First-principles data

- monoclinic Pd7AgO12 (100) (space group P2/m, monoclinic): r2SCAN+U (remark: may be polar) E_surf 1.0 J m-2
- triclinic mercury(II) molybdate (space group P-1, triclinic): r2SCAN+U crystal density 7.29 g/cm3, decomposition energy (negative if stable) 34 meV/atom
- hexagonal W6TaKS14 (space group P-6, hexagonal): r2SCAN+rVV10 heat of formation -1.0 eV per atom
- monoclinic Ti11NiO24 (space group C2/m, monoclinic): r2SCAN+U G-modulus 117 GPa, elastic modulus (E) 299 GPa